{"formula": "rhombohedral ordered Mg0.25Zn0.75Se0.75Te0.25", "sg": "R3m", "xc": "r2SCAN meta-GGA", "hole mass (harmonic mean over directions) [m_e]": 0.312}
{"formula": "orthorhombic ZnCaO2", "sg": "Pmmn", "case": "ε_biax = +2.4% in the (001) plane, all other strains zero", "xc": "DFT (PBEsol)", "remark": "doubtful", "hole mass (harmonic mean over directions) [m_e]": 0.857}